Crystal; Symmetry; Method; Energy of formation [eV/atom]
CdZnMg₄O₆; C2; GGA-PBEsol; -2.25
Sn₅Zn₂MgO₈; Pmm2; r²SCAN+rVV10; -1.48